Y4N2STeSe in Cm was studied in WC, where its formation energy from the elements equals -1.87 eV per atom.